Within r2SCAN, a CdBeO<sub>2</sub>(110) slab (I-42d) (outermost layer O, subsurface CdBe) is found to have an E − E<sub>VBM</sub> of occupied surface states of 0.11 eV and a half the trace of the surface stress tensor (tensile positive) of 0.5 N/m. Within r2SCAN+U, a Rb<sub>3</sub>Cr(OH)<sub>6</sub>(11-20) slab (R-3c) (outermost layer 2 Rb, subsurface 2 O) is found to have an E − E<sub>VBM</sub> of occupied surface states of 0.16 eV and a half the trace of the surface stress tensor (tensile positive) of 0.4 N/m. a monoclinic Li<sub>3</sub>TiF<sub>6</sub>(310) slab (outermost layer Li, subsurface Li<sub>2</sub>F<sub>3</sub>, 3 F, Li and LiF<sub>2</sub>) was studied in r2SCAN+U, where its E − E<sub>VBM</sub> of occupied surface states equals 0.33 eV and its half the trace of the surface stress tensor (tensile positive) equals -0.2 N/m. The (110) surface of SnP4O11 (Cmce) (ending in O (out of PO2) over PO (out of PO2) and PO2) was studied in r2SCAN, where its E − E<sub>VBM</sub> of occupied surface states equals 0.11 eV, its unoccupied surface-state position below the conduction band edge equals 1.34 eV and its half the trace of the surface stress tensor (tensile positive) equals 0.2 N/m. Within r2SCAN, a gamma-WO<sub>3</sub>(10-2) slab (outermost layer W, subsurface O) is found to have an E − E<sub>VBM</sub> of occupied surface states of 0.23 eV and a half the trace of the surface stress tensor (tensile positive) of 1.3 N/m. a ZrSi<sub>2</sub>O<sub>6</sub>(110) slab (C2/c) (outermost layer O, subsurface ZrO) was studied in r2SCAN, where its E − E<sub>VBM</sub> of occupied surface states equals 0.33 eV and its half the trace of the surface stress tensor (tensile positive) equals 2.2 N/m. The (100) surface of BaMgF4 (Cmcm) (ending in BaMgF4 over BaMgF4) was studied in r2SCAN, where its E − E<sub>VBM</sub> of occupied surface states equals 0.31 eV and its half the trace of the surface stress tensor (tensile positive) equals 1.0 N/m. Within r2SCAN, a CaLa<sub>2</sub>O<sub>4</sub>(101) slab (Pnma) (outermost layer LaO, subsurface Ca) is found to have an E − E<sub>VBM</sub> of occupied surface states of 0.20 eV, an unoccupied surface-state position below the conduction band edge of 0.35 eV and a half the trace of the surface stress tensor (tensile positive) of -1.0 N/m.